crystal	system	functional	remark	integrated IR absorption intensity per cell, summed over both in-plane polarisations [km/mol]
otherwise hydrogen-covered silicon (110) face	band of the Si-H stretch of SiH bonded to Ge and two Si (one mode per cell) at the reacting site before the step SiH4(g) → SiH3* + H* (at two bonded surface atoms (bare Ge and bare Ge)), 1.3 nm² supercell	DFT (PBEsol)	not checked against measurements; rough, from few k-points	60